Computed values

Formula, Space group, System, Functional, Distance from nitrogen to the furthest atom in its first coordination sphere [Å], Strain along the (010) plane normal [%]
Ga2B3N5, Cm, +1.5% biaxial strain in the (010) plane, HSE06 hybrid DFT, 1.711, -0.590